Simulation summary

With HSE06 on r2SCAN+rVV10 geometries, we obtain for MoS₂ (4 ML, layer sequence AbA BcB CbC BcB) (stacking written from the bottom layer up, anion sites capitalized) (remark: not checked against measurements) a proportion of the conduction-band-edge state localised in layer 1 from the bottom of 100 %, a proportion of the conduction-band-edge state localised in layer 2 from the bottom of 0.00 %, a proportion of the conduction-band-edge state localised in layer 3 from the bottom of 0.00 % and a proportion of the conduction-band-edge state localised in layer 4 from the bottom of 0.00 %.